DFT results

A gain peak (mostly the symmetric C-H stretch of CH3 bonded to N; the lower in wavenumber of 2 such) in the infrared difference spectrum (after less before, reacting groups only, field normal to the surface, 20 cm-1 line width) of the step SiMe2(NMe2)2 → SiMe2(NMe2)* + NMe2* on bare monoclinic HfO2(-111) (1.3 nm² cell) was studied in r2SCAN+rVV10 (remark: not checked against measurements; the product may have lower forms), where its IR intensity gain per cell, expressed as a single line of equal peak height equals 91 km/mol. A gain peak (mostly the C-H stretch of CH bonded to two O) in the infrared difference spectrum (after less before, reacting groups only, field normal to the surface, 20 cm-1 line width) of the step O-Ru(C5H5)* + HCOOH → O-Ru(O2CH)* + CpH (earlier: RuCp2 binds at O-H and loses Cp as CpH) on α-cristobalite SiO2(101) with a single-silanol density of 4.9 nm⁻² (1.6 nm² per periodic cell) was studied in r2SCAN+rVV10 (remark: not checked against measurements; the product may have lower forms), where its IR intensity gain per cell, expressed as a single line of equal peak height equals 7.1 km/mol. Within r2SCAN+rVV10, a gain peak (mostly the Si-H stretch of SiH bonded to three Si) in the infrared difference spectrum (after less before, reacting groups only, field normal to the surface, 20 cm-1 line width) of the step GeH4(g) → GeH3* + H* (at two neighbouring top atoms (bare Si and bare Si)) on Si(111) with adsorbed H covering the rest of the surface (1.2 nm² per periodic cell) (remark: not checked against measurements; the product may have lower forms) is found to have an IR intensity gain per cell, expressed as a single line of equal peak height of 13 km/mol. A gain peak (mostly the antisymmetric N-H stretch of hydrogen-bonded NH2 bonded to Si) in the infrared difference spectrum (after less before, reacting groups only, field normal to the surface, 20 cm-1 line width) of the step N-H* + Ru(EtCp)(dmpd) → N-Ru(EtCp)* + Hdmpd (dmpd = 2,4-dimethylpentadienyl) on (0001) surface of β-Si3N4 bearing 6.0 NH2 and 6.0 NH per square nanometer (1.5 nm² per periodic cell) was studied in r2SCAN+rVV10 (remark: not checked against measurements; the product may have lower forms), where its IR intensity gain per cell, expressed as a single line of equal peak height equals 16 km/mol.